Calculated properties

We ran HSE06 hybrid DFT on cubic BaCl2 (Fm-3m) and found that its calculated energy band gap is 6.83 eV.
We ran r²SCAN+rVV10 on VO(PO4) (P4/n) and found that its ρ is 3.41 g/cm^3 and its cohesive energy is 5.70 eV per atom.
When YSiCl (P3̄m1) is calculated with r²SCAN+rVV10, the ρ is 3.71 g/cm^3, the formation energy ΔEcp relative to the most competing phases is 48 meV per atom, the cohesive energy is 5.08 eV per atom and the total density of states (TDOS) at EF is 0.17 per eV per atom.
When KSbF6 (P312) is calculated with GGA-PBEsol, the magnetic moment is 0.00 μB/atom.